{"formula": "wurtzite AlN", "case": "Li atom occupying an Al lattice site, charge +1, spin 3/2, about C3v symmetry, nucleus: N with 3 Al at 1.87 Å and 1 Li at 2.01 Å, 3.28 Å from the atom with the most spin", "xc": "HSE06", "principal component of A(¹⁴N) with the smallest absolute value [MHz]": 1.88, "nitrogen-14 hyperfine interaction tensor eigenvalue with the middle absolute value [MHz]": 1.88, "principal ¹⁴N hyperfine coupling constant of largest magnitude [MHz]": 11.6, "part of the ¹⁴N hyperfine constant a_iso due to core-electron spin polarization [MHz]": -3.96}
{"formula": "α-GaN", "case": "complex formed by a B atom occupying a Ga lattice site and a native Ga interstitial, charge 0, spin 1/2, about Cs symmetry, nucleus: N with 4 Ga at 1.92 to 1.96 Å, 3.92 Å from the atom with the most spin, mean of 2 alike", "xc": "HSE06", "principal component of A(¹⁴N) with the smallest absolute value [MHz]": 8.72, "nitrogen-14 hyperfine interaction tensor eigenvalue with the middle absolute value [MHz]": 8.74, "principal ¹⁴N hyperfine coupling constant of largest magnitude [MHz]": 14.0, "part of the ¹⁴N hyperfine constant a_iso due to core-electron spin polarization [MHz]": -1.53}
{"formula": "theta-Al2O3", "case": "complex formed by a N atom occupying an O lattice site and an Al vacancy defect, charge +3, spin 1/2, on the Al site with 4 O at a mean 1.77 Å and the O site with 3 Al at a mean 1.83 Å, about Cs symmetry, nucleus: N with 3 O at 1.32 to 1.34 Å, part of the defect and with the most spin", "xc": "HSE06", "principal component of A(¹⁴N) with the smallest absolute value [MHz]": 91.9, "nitrogen-14 hyperfine interaction tensor eigenvalue with the middle absolute value [MHz]": 92.6, "principal ¹⁴N hyperfine coupling constant of largest magnitude [MHz]": 188, "part of the ¹⁴N hyperfine constant a_iso due to core-electron spin polarization [MHz]": -29.5}
{"formula": "h-BN", "case": "complex formed by antisite B on the N sublattice and a Si atom occupying a B lattice site, at the measured lattice, charge 0, spin 1/2, about Cs symmetry, nucleus: N with 3 B at 1.43 to 1.46 Å, 2.73 Å from the atom with the most spin, mean of 2 alike", "xc": "HSE06", "principal component of A(¹⁴N) with the smallest absolute value [MHz]": -0.70, "nitrogen-14 hyperfine interaction tensor eigenvalue with the middle absolute value [MHz]": -1.06, "principal ¹⁴N hyperfine coupling constant of largest magnitude [MHz]": 1.59, "part of the ¹⁴N hyperfine constant a_iso due to core-electron spin polarization [MHz]": -0.79}
{"formula": "β-Si3N4", "case": "Rh atom occupying a Si lattice site, charge -2, spin 3/2, about Cs symmetry, nucleus: N with 3 Si at 1.74 to 1.76 Å, 2.95 Å from the atom with the most spin", "xc": "HSE06", "principal component of A(¹⁴N) with the smallest absolute value [MHz]": 2.71, "nitrogen-14 hyperfine interaction tensor eigenvalue with the middle absolute value [MHz]": 2.77, "principal ¹⁴N hyperfine coupling constant of largest magnitude [MHz]": 5.09, "part of the ¹⁴N hyperfine constant a_iso due to core-electron spin polarization [MHz]": -0.59}
{"formula": "monoclinic HfO2", "sg": "P21/c", "case": "N on O's site next to Nb on Hf's site, charge +1, spin 1/2, on the O site with 3 Hf at a mean 2.08 Å, about C1 symmetry, nucleus: N with 1 Nb at 2.01 Å and 2 Hf at 2.17 to 2.23 Å, part of the defect and with the most spin", "xc": "HSE06", "remark": "this charge is never the stable one", "principal component of A(¹⁴N) with the smallest absolute value [MHz]": -17.0, "nitrogen-14 hyperfine interaction tensor eigenvalue with the middle absolute value [MHz]": -17.3, "principal ¹⁴N hyperfine coupling constant of largest magnitude [MHz]": 91.3, "part of the ¹⁴N hyperfine constant a_iso due to core-electron spin polarization [MHz]": -37.1}
{"formula": "ordered Hf0.5Zr0.5O2", "sg": "No. 7", "case": "complex formed by a N atom occupying an O lattice site and a N atom occupying an O lattice site, polar orthorhombic phase, Hf and Zr in alternate (001) planes, charge -1, spin 1/2, on the O site with 2 Hf and 1 Zr at a mean 2.11 Å and the O site with 2 Hf and 2 Zr at a mean 2.19 Å, about C1 symmetry, nucleus: N with 2 Zr at 2.09 to 2.20 Å and 2 Hf at 2.11 to 2.18 Å, part of the defect, 2.84 Å from the atom with the most spin", "xc": "HSE06", "remark": "this charge is never the stable one", "principal component of A(¹⁴N) with the smallest absolute value [MHz]": 2.84, "nitrogen-14 hyperfine interaction tensor eigenvalue with the middle absolute value [MHz]": 2.87, "principal ¹⁴N hyperfine coupling constant of largest magnitude [MHz]": 13.1, "part of the ¹⁴N hyperfine constant a_iso due to core-electron spin polarization [MHz]": -3.32}
{"formula": "Si2N2O", "sg": "Cmc21", "case": "Ni on Si's site, charge +1, spin 5/2, about C1 symmetry, nucleus: N with 2 Si at 1.75 Å and 1 Ni at 1.85 Å, 1.85 Å from the atom with the most spin", "xc": "HSE06", "principal component of A(¹⁴N) with the smallest absolute value [MHz]": 2.92, "nitrogen-14 hyperfine interaction tensor eigenvalue with the middle absolute value [MHz]": 7.26, "principal ¹⁴N hyperfine coupling constant of largest magnitude [MHz]": 21.5, "part of the ¹⁴N hyperfine constant a_iso due to core-electron spin polarization [MHz]": -7.24}